{"compound": "Si(100)-(2×1) passivated with one H per dimer atom, in which 1.7 H/nm² have been swapped for Cl", "system": "removal of one surface atom as SiCl2(g), 1.18 nm² surface cell", "method": "HSE06//r²SCAN+rVV10", "remark": "not checked against measurements; an upper bound", "energy of removal at the most favourable site found, using surface ligands where any are needed [eV]": 5.42}